LiAgGaF6 in C2/c by r2SCAN meta-GGA => net magnetic moment 0.00 μB/atom
Ni3Pd4H2 in I-4m2 by r2SCAN meta-GGA => net magnetic moment 0.07 μB/atom